DFT results

[optB86b-vdW] Mn8Sn (space group I4/mmm): density of states within about 0.2 eV of the Fermi level = 1.191 states/eV per atom
[DFT (LDA)] ordered Ga₂S₂Se₀.₅Te₀.₅ (space group #12): density of states within about 0.2 eV of the Fermi level = 0.429 states/eV per atom
[BEEF-vdW] Nb2Ni7 (space group C2/m): density of states within about 0.2 eV of the Fermi level = 0.765 states/eV per atom
[MS-B86bl] Sn₂Te₃ (space group #166), +1.5% equibiaxial strain in (0001): density of states within about 0.2 eV of the Fermi level = 0.474 states/eV per atom